1. low-density non-crystalline InGaZnO4 (mass density 5.53 g/cm³), O atom (bonded to 2 In and 1 Zn at 1.89 to 2.11 Å), quenched sample no. 8, free of defects: HSE06 on r²SCAN geometries (remark: such values missed their lab check; a learned potential made the glass) ¹⁷O quadrupolar coupling constant C_Q 4.34 MHz